BiAsTe3 (space group Cm, monoclinic)
functional: r²SCAN+D3(BJ)
mean distance from the Bi site to its first shell of neighbours: 3.071 Å